DFT-PBE predicts that BaGeSi<sub>3</sub>O<sub>9</sub> in #188 has a density of 3.895 g/cm³, a mean distance to the nearest neighbour of 1.734 Å, a lattice constant a of 6.675 Å, a lattice constant c of 9.682 Å and a mean distance from the Ge site to its 6 nearest neighbours of 1.904 Å. EAM (force field) gives Ti<sub>2</sub>PtAl<sub>5</sub> in #3 a lowest optical phonon at the zone centre (negative if imaginary) of 78.52 cm⁻¹. GLLB-SC predicts that CdInGaSe4 in I-4 has a hole mass (harmonic mean over directions) of 0.354 m_e. PET-OMat-S (machine-learned potential) gives MnPtNi<sub>6</sub> in #225 (remark: without LO-TO splitting) a highest zone-center phonon of 282 cm-1. TPSS gives SnGe<sub>3</sub>S<sub>4</sub> in #8 a hole mass (harmonic mean over directions) of 0.241 m_e. DFT-PBEsol predicts that Sb<sub>3</sub>GaP<sub>4</sub> in #8 has a shear modulus (Hill average) of 29.01 GPa, a Young's modulus (Hill average) of 69.55 GPa, a Poisson's ratio (Hill average) of 0.199, a longitudinal speed of sound in a polycrystal of 3.763 km/s, a transverse speed of sound in a polycrystal of 2.307 km/s and an elastic Debye temperature of 273.6 K. PW91 predicts that SnSiO4 in F-43m (remark: doubtful: it includes the strain energy of another functional's geometry) has a formation energy of -1.97 eV/atom. DFT-PBEsol predicts that LaScS<sub>3</sub> in #62 (-2.25% equibiaxial strain in (010), other strain components zero) (remark: doubtful) has an electron effective mass of 0.80 m_e. DFT-PBEsol gives wurtzite MgTe (+1% biaxial strain parallel to (11-20)) a calculated smallest direct gap of 2.291 eV. Experiment gives unstrained MgTe (β, wurtzite, P63mc) a band gap of 3.49 eV (direct). DFT-PBEsol predicts that CsCl-type RuTi has a density of states within about 0.2 eV of the Fermi level of 0.244 states/eV per atom and a mean Fermi velocity of 7.504 10⁵ m/s. DFT-PBEsol gives Hf<sub>2</sub>VN<sub>3</sub> in #10 a lattice constant a of 5.402 Å, a lattice constant b of 3.108 Å, a lattice constant c of 7.576 Å, a density of 11.75 g/cm³, a mean distance to the nearest neighbour of 2.145 Å and a β of the conventional cell of 90.00 °. EAM (force field) predicts that CoNiCu in P3m1 has a shear modulus (Hill average) of 70.33 GPa, a Young's modulus (Hill average) of 183.2 GPa, an elastic constant C11 of 276.0 GPa, an elastic constant C12 of 108.6 GPa, an elastic constant C13 of 82.78 GPa and an elastic constant C33 of 291.2 GPa. PET-OMat-S (machine-learned potential) predicts that TiWIn<sub>6</sub> in #12 has a lowest optical phonon at the zone centre (negative if imaginary) of 52.16 cm⁻¹. PET-MAD-S 1.6 (machine-learned potential) gives an isolated sheet of Ta<sub>3</sub>NbS<sub>8</sub> (biaxially strained in plane by +1%) an energy relative to the unstrained cell of 2.443 meV/atom and a mean in-plane stress, positive in tension of 1.196 N/m. DFT-PBEsol predicts that In<sub>2</sub>GaAlAs<sub>4</sub> in #25 has a lattice constant a of 4.156 Å, a lattice constant b of 8.313 Å, a lattice constant c of 5.878 Å, a density of 5.119 g/cm³, a mean distance to the nearest neighbour of 2.513 Å and a shortest distance from In to its first shell of neighbours of 2.610 Å. HSE06@PBE gives HAlS2 in Pnma a calculated band gap of 3.94 eV.